WN2 (space group Fd-3m) by r2SCAN => conduction-band polaron mass 0.27 m0, polaronic hole mass 0.62 m0
Pd₆AgAu (space group C2/m, #12) by r2SCAN => Vzz(Au) 1.70 ×10²¹ V/m², Au quadrupolar asymmetry parameter ηQ 0.48, magnitude of the Au quadrupole coupling constant 22.5 MHz, highest-frequency Au NQR line 11.7 MHz
Ba₅Pd₂In (space group I4/mcm, #140) by r2SCAN => magnitude of the In quadrupole coupling constant 57.6 MHz, highest-frequency In NQR line 9.60 MHz
Sb2OSe2 (space group C2/m) by r2SCAN+rVV10 => root-mean-square displacement of antimony atoms along a at 298 K 0.114 Å, r.m.s. amplitude of vibration of antimony parallel to the b axis at 298 K 0.111 Å, square root of the c-axis mean-square displacement (MSD) of Sb at 298 K 0.139 Å, root-mean-square displacement of oxygen atoms along a at 298 K 0.160 Å, r.m.s. amplitude of vibration of oxygen parallel to the b axis at 298 K 0.076 Å, square root of the c-axis mean-square displacement (MSD) of O at 298 K 0.096 Å